Simulation summary

crystal & space group & case & functional & remark & result \\
\hline
monoclinic Sc$_{2}$MoAl$_{2}$Ga & C2/m, #12 & - & DFT-HSE06 & - & calculated band gap 0.00 eV \\
CaAg4P2 & Cmmm & +1.6% biaxial strain in the (001) plane, other dimensions held & DFT-PBEsol & - & lowest zone-center optical phonon frequency (negative if imaginary) 69.28 cm⁻¹ \\
tetragonal MgYSn$_{2}$ & I4/mmm, #139 & - & rev-vdW-DF2 & - & density of states within about 0.2 eV of the Fermi energy 0.451 states/eV per atom; mean Fermi speed 6.346 10⁵ m/s \\
half-Heusler TiPtGe & - & (001)-plane biaxial strain: +0.8% & AM05 & - & V/N 17.5 Å3/atom \\
Sc2RuPd & P4/mmm & - & DFT-HSE06 & - & C$_{33}$ 249.4 GPa; C$_{44}$ 55.82 GPa; VRH Poisson's ratio 0.279; longitudinal wave velocity of the polycrystalline aggregate 5.629 km s⁻¹; isotropic aggregate V$_{S}$ 3.118 km s⁻¹; θ$_{D}$ from elastic constants 402.2 K \\
trigonal Cs$_{3}$AgMoWO$_{8}$ & P3m1, #156 & - & rSCAN & - & effective mass of electrons 1.43 m₀ \\
hexagonal ordered Zr$_{0.5}$Ti$_{0.5}$Al$_{3}$ & P$\bar{6}$m2, #187 & - & r2SCAN+D3(BJ) & - & density of states within about 0.2 eV of the Fermi energy 0.550 states/eV per atom \\
1T-TiS2 & P-3m1 & +1% uniaxial strain along [11-20] & r2SCAN+D3(BJ) & doubtful & lowest zone-center optical phonon frequency (negative if imaginary) 134.4 cm⁻¹ \\